{"compound": "TiAl3", "space_group": "I4/mmm", "system": "Sc migration by the vacancy mechanism, on Al's site, paired with a vacancy of Al", "method": "DFT (r2SCAN)", "remark": "this method missed its lab check; an upper bound", "activation energy of diffusion at a fixed vacancy concentration [eV]": 1.13}
{"compound": "cubic NbC", "space_group": "No. 225", "system": "vacancy-mediated migration of Mn, on the C sublattice, in a pair with one C vacancy", "method": "optB86b-vdW on r2SCAN geometries", "remark": "the same calculation in r2SCAN missed its lab check", "activation energy of diffusion at a fixed vacancy concentration [eV]": 1.91}
{"compound": "cubic Mo3Si", "space_group": "No. 223", "system": "vacancy-mediated migration of Na, on the Mo sublattice, in a pair with one Mo vacancy", "method": "optB86b-vdW on r2SCAN geometries", "remark": "the same calculation in r2SCAN missed its lab check", "activation energy of diffusion at a fixed vacancy concentration [eV]": 2.37}
{"compound": "tetragonal NbAl3", "space_group": "No. 139", "system": "vacancy-mediated migration of vanadium, on the Al sublattice, in a pair with one Al vacancy", "method": "PBEsol on r2SCAN geometries", "remark": "the same calculation in r2SCAN missed its lab check; an upper bound", "activation energy of diffusion at a fixed vacancy concentration [eV]": 0.85}
{"compound": "orthorhombic TiSi", "space_group": "No. 62", "system": "vacancy-mediated migration of Y, on the Ti site, paired with a V_Ti, axes b < c < a", "method": "RPBE on r2SCAN geometries", "remark": "the same calculation in r2SCAN missed its lab check", "activation energy of diffusion at a fixed vacancy concentration [eV]": 3.03}
{"compound": "Ti2AlC", "space_group": "P63/mmc", "system": "La migration by the vacancy mechanism, on Al's site, paired with a vacancy of Al", "method": "RPBE on r2SCAN geometries", "remark": "the same calculation in r2SCAN missed its lab check", "activation energy of diffusion at a fixed vacancy concentration [eV]": 0.33}
{"compound": "orthorhombic Ni2Si", "space_group": "No. 62", "system": "vacancy-mediated migration of Os, Ni sublattice, paired with V_Ni, lattice parameters b < a < c", "method": "DFT (r2SCAN)", "remark": "this method missed its lab check", "activation energy of diffusion at a fixed vacancy concentration [eV]": 1.57}
{"compound": "hexagonal HfB2", "space_group": "No. 191", "system": "vacancy-mediated migration of La, on the Hf sublattice, in a pair with one Hf vacancy", "method": "PBEsol on r2SCAN geometries", "remark": "the same calculation in r2SCAN missed its lab check; may not be converged with the cell's size", "activation energy of diffusion at a fixed vacancy concentration [eV]": 6.45}
{"compound": "Ta2AlC", "space_group": "P63/mmc", "system": "Sb migration by the vacancy mechanism, on Al's site, paired with a vacancy of Al", "method": "optB86b-vdW on r2SCAN geometries", "remark": "the same calculation in r2SCAN missed its lab check", "activation energy of diffusion at a fixed vacancy concentration [eV]": 0.26}
{"compound": "RhSi", "space_group": "Pnma", "system": "Cr migration by the vacancy mechanism, on Rh's site, paired with a vacancy of Rh, axes b < a < c", "method": "DFT (r2SCAN)", "remark": "this method missed its lab check; an upper bound", "activation energy of diffusion at a fixed vacancy concentration [eV]": 2.88}
{"compound": "hexagonal TaB2", "space_group": "No. 191", "system": "vacancy-mediated migration of vanadium, on the Ta sublattice, in a pair with one Ta vacancy", "method": "RPBE on r2SCAN geometries", "remark": "the same calculation in r2SCAN missed its lab check", "activation energy of diffusion at a fixed vacancy concentration [eV]": 5.44}
{"compound": "tetragonal Ti2N", "space_group": "No. 136", "system": "vacancy-mediated migration of Nb, on the Ti sublattice, in a pair with one Ti vacancy", "method": "PBEsol on r2SCAN geometries", "remark": "the same calculation in r2SCAN missed its lab check", "activation energy of diffusion at a fixed vacancy concentration [eV]": 2.66}